| compound | symmetry | functional | calculated band gap, with any spin-orbit shift, less the depth of the self-trapped hole's level [eV] |
|---|---|---|---|
| triclinic RbTl3(IO3)6 | P-1 | derived from HSE06, and from the study of self-trapping (r2SCAN, with the carrier's self-interaction removed), with any spin-orbit correction | 1.30 |
| BiNbO4 | Pnna | derived from HSE06, and from the study of self-trapping (r2SCAN, with the carrier's self-interaction removed), with any spin-orbit correction | 2.74 |
| monoclinic C6H6ON2S2 | P21/c | derived from HSE06, and from the study of self-trapping (r2SCAN+rVV10, with the carrier's self-interaction removed), with any spin-orbit correction | 1.78 |
| tetragonal Ba2OSe | P4/nmm | derived from HSE06, and from the study of self-trapping (r2SCAN+rVV10, with the carrier's self-interaction removed), with any spin-orbit correction | 2.07 |
| alpha-P4S7 | - | derived from HSE06, and from the study of self-trapping (r2SCAN+rVV10, with the carrier's self-interaction removed), with any spin-orbit correction | 2.81 |
| trigonal Sc2In4O9 | P-3c1 | derived from HSE06, and from the study of self-trapping (r2SCAN+rVV10, with the carrier's self-interaction removed), with any spin-orbit correction | 2.93 |